First-principles data

Calculations on the band of the antisymmetric Ir-C stretch of CH bonded to two C and Ir (mixed with the skeletal bend at CH bonded to two C and Ir; one mode per cell) at the reacting site after the step O-H* + Ir(MeCp)(chd) → O-Ir(chd)* + MeCpH (chd = 1,3-cyclohexadiene) on Q³ α-cristobalite SiO2(101) surface (4.9 SiOH nm⁻²) (A_cell = 1.6 nm²) with rev-vdW-DF2 (remark: not checked against measurements; the product may have lower forms) yield a per-cell infrared absorption intensity for light polarized normal to the surface of 0.7 km/mol.
Calculations on Al(CH3)2Cl + (CH3)3CNH2 → Al((CH3)3CNH)(CH3)Cl + CH4 (protonolysis, gas phase) with ωB97X-D3(BJ) yield an entropy of activation at 298 K and 1 bar (singlet pathway, from separated reactants) of -185.2 J/(mol K) and a change in zero-point energy on going from the free reactants to the singlet transition state of -4.5 kJ/mol.